Simulation summary

When V5Ru in Cmmm (-1.5% biaxial strain in the (100) plane) is calculated with HSE, the calculated electronic band gap is 0.00 eV.
When MgZnTe2 in P-4m2 is calculated with HSE (remark: without LO-TO splitting), the maximum zone-center phonon frequency (no LO-TO splitting) is 300 cm⁻¹.
We ran optPBE-vdW on AlB2N3 in Imm2 (-0.5% [010] uniaxial strain) and found that its calculated minimum direct band gap is 3.546 eV.
When VMo3 in Fm-3m is calculated with GGA-PBEsol, the longitudinal sound speed in the polycrystalline material is 6.569 km/s, the shear sound speed (polycrystalline) is 3.419 km/s and the Debye temperature Θ_D from the average sound velocity is 464.8 K.
We ran PET-OMat-S (machine-learned potential) on KNaZn2P2 in P4mm and found that its polycrystalline shear modulus in the Voigt-Reuss-Hill approximation is 16.60 GPa, its Young's modulus E in the Hill approximation is 40.51 GPa, its elastic tensor component C11 is 78.73 GPa, its elastic tensor component C12 is 15.91 GPa, its elastic tensor component C13 is 14.42 GPa and its elastic tensor component C33 is 19.34 GPa.
When GaAl2Sb3 in C222 is calculated with r²SCAN (remark: without LO-TO splitting), the maximum zone-center phonon frequency (no LO-TO splitting) is 334 cm⁻¹.
We ran r2SCAN+rVV10 on Ta3Ru in Fm-3m and found that its atomic volume is 16.6 Å^3/atom.
We ran GGA-PBEsol on RbMgCl3 in Pm-3m (+1% biaxial strain in the (110) plane, other dimensions held) and found that its static dielectric constant is 10.2.
We ran GGA-PBEsol on InGaAlP3 in P3m1 and found that its formation energy from the elements is -0.37 eV atom⁻¹.
We ran PET-OMat-S+D3(BJ) (machine-learned potential) on Y2H2ClI3 in P3m1 and found that its formation energy from the elements is -1.63 eV atom⁻¹.
We ran optB88-vdW on ThSi2-type yttrium disilicide ((110) in-plane biaxial strain of +3%) and found that its density of electronic states g(E) within roughly 0.2 eV on either side of the Fermi level is 0.346 states/eV per atom, its strain-induced change in total energy is 17.38 meV atom⁻¹ and its direction-averaged in-plane stress σ_ip (positive for tension) is 4.541 GPa.
When SnCdS2 in Pmmm is calculated with r2SCAN+rVV10, the formation energy from the elements is -0.62 eV atom⁻¹.
When RuRhGa2 in Fm-3m is calculated with r²SCAN, the calculated electronic band gap is 0.00 eV.
When Pd3FeAg2 in P4/mmm is calculated with GGA-PBEsol (remark: doubtful: it relaxed to a cell whose proportions differ from the given one's by over 8%), the density of electronic states g(E) within roughly 0.4 eV on either side of the Fermi level is 0.636 states/eV per atom, the spin polarization around the Fermi energy is -40.88 % and the maximum local spin moment is 3.073 μB.
Experiment gives unstrained Se (P3121) a band gap of 1.8 eV (298 K). When trigonal elemental selenium in P3_121 ((0001) in-plane biaxial strain of -2%) is calculated with r2SCAN+D3(BJ) (remark: doubtful: two programs disagree under rev-vdW-DF2), the calculated electronic band gap is 0.94 eV.
When trigonal silver(I) dicyanamide (+2.25% shear deformation between [0001] and [11-20]) is calculated with GGA-PBEsol, the average ε_∞ is 4.024 and the directionally averaged long-wavelength refractive index is 2.006.
We ran rMS-RPBEl on Rh2CuPb in Fm-3m and found that its atomic volume is 15.4 Å^3/atom.
We ran GGA-PBEsol on BiTiO3 in R-3c and found that its atomic volume is 11.9 Å^3/atom.
We ran GGA-PBEsol on Ag4Sc in I4/m and found that its formation energy from the elements is -0.24 eV atom⁻¹.
We ran r2SCAN+D3(BJ)-ATM on BaSrLa4Ca2O10 in I422 and found that its calculated minimum direct band gap is 3.486 eV.
When Mg2ZnO3 in Cc (+2.4% biaxial (001) strain at constant perpendicular cell length) is calculated with r²SCAN, the wavenumber of the lowest-lying optical phonon at the Brillouin zone centre (negative if imaginary) is 124.8 cm⁻¹, the average ε_∞ is 3.251 and the directionally averaged long-wavelength refractive index is 1.803.
We ran GGA-PBEsol on TaRuFeZn in F-43m and found that its atomic volume is 13.5 Å^3/atom.
We ran HSE12+SOC on Al2WO6 in P-31m and found that its calculated electronic band gap is 4.33 eV.
We ran HISS on Sn3Pb3Si4Ge2 in Cm and found that its atomic volume is 28.0 Å^3/atom.